Crystal, Symmetry, Case, Theory, Remark, Result
hexagonal WP, P-6m2, "neutral Wᵢ defect, 36-atom cell, W-rich growth conditions", PET-OMat-S (machine-learned potential), -, defect formation enthalpy ΔHf 8.34 eV
MgHgZn3S5, R3m, -, PET-OMAD-S (machine-learned potential), without LO-TO splitting, maximum zone-center phonon frequency (no LO-TO splitting) 392 cm^-1